{"formula": "LaNi2Au", "sg": "Pmma", "xc": "r²SCAN", "density of states at the Fermi level with spin-orbit coupling [per eV per atom]": 0.48}